Computed values

[DFT-r2SCAN] MgO (space group Fm-3m), native oxygen interstitial, charge +1, C2h symmetry, atom: the defect's O, with 1 O and 3 Mg as neighbours: highest single-atom vibrational wavenumber with all other atoms frozen = 809 cm-1, middle principal Einstein frequency of the atom with the rest of the lattice held fixed = 473 cm-1, ν̃_E (softest axis, all other atoms fixed) = 384 cm-1
[ωB97M-V/SMD//B3LYP-D4] hydrolysis of the Si-Si bond in Si(OH)3-Si(SiH3)3 (a cluster model of silicon) in aqueous solution, associative pathway in pure water, 3 extra explicit H2O (remark: this method missed its lab check): Gibbs free energy of association of the separated reactants into the reactant complex at 25 °C = 9.0 kJ/mol, Gibbs energy change from the separated reactants to the first intermediate (adduct) at 25 °C = 55.2 kJ/mol, G_rel(TS2) for Si-Si scission and H transfer (T = 25 °C, isolated reactants = 0) = 67.3 kJ/mol, ΔG of the second intermediate vs. separated reactants (bond broken, new group bound to the center, 25 °C) = 39.3 kJ/mol, Gibbs energy ΔG of transition state 3 (involving 2 hydrogen transfers) at 25 °C referenced to the reactants at infinite separation = 47.1 kJ/mol, Gibbs free energy of the product complex relative to the separated reactants at 25 °C = -81.7 kJ/mol
[optB88-vdW//rev-vdW-DF2] SiH2CH3 on CH2CHCH2-covered, Si-terminated NiSi2(111) (CH2CHCH2 coverage 5.2 nm⁻²), 1.15 nm² of surface per periodic cell (remark: the same calculation in rev-vdW-DF2 missed its lab check on clean surfaces; the surface itself rearranges; the layer has a lower arrangement that the search missed; the search may have missed a lower arrangement of the layer): formation energy relative to CH4(g), SiH4(g) and H2(g) = 0.21 eV, coverage-induced change in adsorption energy from the clean surface (positive if weaker) = 0.74 eV
[r2SCAN with half a core hole] amorphous gallium zinc oxide with an atomic Ga:Zn ratio of 1:2, O atom (neighbours Ga at 1.93 Å (which has 4 O), Ga at 1.97 Å (4 O), Zn at 2.05 Å (4 O), Ga at 2.08 Å (4 O); 2.69 Å from the defect) at an O vacancy (charge +2; the missing O was bonded to 2 Ga and 2 Zn; nearest metals Ga at 2.1 Å, Zn at 2.4 Å, Zn at 2.8 Å, Ga at 3.0 Å and Zn at 3.4 Å) (remark: such values missed their lab check; a learned potential made the glass; includes a lasting rearrangement of the glass): oxygen K-edge absorption threshold shift ΔE relative to the same atom in the absence of the defect = -0.46 eV, shift of the intensity-weighted mean energy of the O K-edge absorption vs. the same atom with the defect absent = -0.39 eV
[r2SCAN+rVV10] hydroxylated (-111)-oriented monoclinic HfO2 surface with 2.3 × 10¹⁴ terminal and 2.3 × 10¹⁴ bridging OH per cm², band of the rock of CH3 bonded to S (2 modes per cell) at the reacting site after the step OH* + MeSO3H → O3SMe* + H2O, cell covering 1.3 square nanometres (remark: such values missed their lab check in r2SCAN+rVV10; the product may have lower forms): ν̃_harm of the band's lowest-wavenumber component = 980 cm-1, ω_harm (highest mode of the band) = 985 cm-1
[LAK on r2SCAN geometries] amorphous In-Ga-Zn oxide (In:Ga:Zn = 2:1:2), O atom (bonded to 3 In and 1 Zn; 3.16 Å from the defect) at an O vacancy holding one H (charge +1; as H on metal; the missing O was bonded to 2 In and 1 Zn; nearest metals In at 2.0 Å, Zn at 2.1 Å, In at 2.1 Å, Zn at 2.9 Å and Ga at 3.6 Å) (remark: such values missed their lab check; a learned potential made the glass): ¹⁷O quadrupolar coupling constant C_Q = 2.11 MHz
[PBEsol on r2SCAN geometries] Ta (space group Im-3m), substitutional cadmium (remark: not checked against measurements): dissolution energy of Cd, referenced to bulk Cd = 0.78 eV
[TASK on r2SCAN geometries] 4H-SiC:Se (P63mc, [Se] = 3.0×10²¹ cm⁻³, 6.25% of C sites), ordered neutral h-site dopants, 4 Si neighbors, undoped-host lattice (r2SCAN), site sym. 3m, w/o SOC (remark: not checked against measurements; the structure may be peculiar to so small a cell; another form is close in energy, and other methods may prefer it; the conduction band edge is ill-defined): doping-induced energy shift of the fourth-lowest CBM-derived level = 0.413 eV, spectral-weight fraction of the fourth-lowest CBM-derived level = 22 %
[r2SCAN+rVV10] clean wurtzite ZnO(10-10), surface Zn atom (bonded to 3 O, and to Cl of the adsorbate; level with the adsorbate-free surface's top heavy atom; one of 2 alike) beside intact adsorbed HfCl4, coverage 0.75 × 10¹⁴ cm⁻²: smallest bonded Zn–O distance = 1.87 angstrom, maximum bond distance r_max(Zn–O) = 2.00 angstrom, r(Zn_surf–Cl_ads) = 2.37 angstrom
[LAK on r2SCAN geometries] amorphous indium gallium oxide with an atomic In:Ga ratio of 2:1, O atom (bonded to 3 In and 1 Ga; 2.71 Å from the defect) at an O vacancy holding one H (charge -1; as H on metal; the missing O was bonded to 2 In and 1 Ga; nearest metals Ga at 1.6 Å, In at 1.9 Å, In at 2.4 Å, In at 3.1 Å and Ga at 3.1 Å) (remark: such values missed their lab check; a learned potential made the glass; metals trap two of the electrons, and in HSE06 such forms are almost never as stable as charge +1; the sign means little, as η is near 1): ¹⁷O quadrupolar coupling constant C_Q = -2.68 MHz
[harmonic transition-state theory on optB88-vdW//rev-vdW-DF2] reaction Cu(acac)2* + H* → Cu(acac)* + Hacac* on Al/Cu-terminated η2-CuAl(001) (axes b < c < a), Hacac: acetylacetone (enol), acac: acetylacetonate (remark: the same calculation in rev-vdW-DF2 missed its lab check on barriers; the path's real top is probably higher; only an estimate, as no saddle converged): log10(k_f/s⁻¹) at 200 °C, per site at unit coverages = -4.7, log10(k_f/s⁻¹) at 300 °C, per site at unit coverages = -1.8, log10(k_f/s⁻¹) at 400 °C, per site at unit coverages = 0.3, log10 k_b (s⁻¹ per site, unit coverages) at 300 °C = -4.9
[rev-vdW-DF2] decomposition of SiBrI2* to SiBrI* and I* on the Sc/Si-terminated (010) surface of ScSi indexed with c < a < b (remark: further bonds break past the saddle): r(Si···I) of the scissile bond in the transition structure = 3.08 angstrom, magnitude of the TS imaginary frequency with the slab atoms held fixed = 8 cm-1, transition-state net Bader charge of the adsorbate = -1.22 e, zero-point vibrational energy correction to the forward reaction barrier = 0.00 eV